The initial uptake of tricarbonyl(trimethylenemethane)ruthenium after the inhibitor aniline (100 Pa; a layer with a one-molecule gap in each cell wherever it stays) on bare Ru(0001) versus β-Si3N4(0001) with 6.0 OH and 6.0 NH per nm² (precursor at 10 Pa) was studied in transition-state theory on r2SCAN+rVV10 (no better than guessing on published processes) (remark: this method missed its lab check on sticking probabilities; first steps on ideal surfaces, not a film's selectivity; the slab has a lower form; this approach missed its lab check on selectivity; uptake on Ru(0001) may be too high; uptake on hydroxylated Si3N4 may be too low), where its log₁₀ of the uptake selectivity ratio, Ru(0001) over hydroxylated Si<sub>3</sub>N<sub>4</sub>, at 150 °C equals 14.7 and its log₁₀ of the uptake selectivity ratio, Ru(0001) over hydroxylated Si<sub>3</sub>N<sub>4</sub>, at 250 °C equals 13.7.